Calculated properties

DFT (r2SCAN) run on europium platinum germanide EuPtGe (space group P213, No. 198) finished: interband ε_2 at 3 eV = 13, interband ε_2 at 5 eV = 5.3